1. SnSi3 (space group P-4m2): GFN1-xTB (tight binding) (remark: doubtful: the cell and its end members may not have kept one structure) energy of mixing from Sn and Si in the I41/amd structure -30.56 meV/atom
2. tin silicide (SnSi) (space group I-4m2, no. 119): GFN1-xTB (tight binding) energy of mixing from Sn and Si in the I41/amd structure 76.07 meV/atom